When the neutral magnesium self-interstitial (Mg_i) in tetragonal MgCu6Si2 (space group P4/mmm) (36-atom simulation cell, with respect to the elemental phases) is calculated with rMS-RPBEl (remark: doubtful: it includes the strain energy of another functional's geometry), the ΔEf is 0.48 eV.